Calculated properties

compound  symmetry  theory  calculated VBM–CBM gap [eV]
ZnIn2SnN4  Pmn21  DFT-HSE06  1.01
K2NaSbO4  P2/c  DFT-HSE06  3.97
LiTaSiO5  #62  DFT-HSE06  5.82
scheelite-type gadolinium(III) arsenate  -  DFT-HSE06  6.09
P15S2  #7  DFT-HSE06  1.10
ordered BSe0.5S0.5  #160  DFT-HSE06  2.79
CsLaTe4  #125  DFT-HSE06  1.01
Sr2AlO3F  #129  DFT-HSE06  5.13
La4Gd12Al16O47  #6  DFT-HSE06  2.94
LiSn2O3(OH)3  #31  DFT-HSE06  4.52
MgAl2SiC3  P63mc  DFT-HSE06  2.56
Ca4SiTe2  #62  DFT-HSE06  0.71
Ni(dca)2 (NiC4N6)  #136  DFT-r2SCAN  2.37
Be4CdPo4Te  #82  DFT-HSE06  2.19
AgGaTeS  Cc  G0W0 with spin-orbit coupling  1.65
ordered CuGaTe0.5S1.5  #5  DD-r2SCANH with spin-orbit coupling  1.73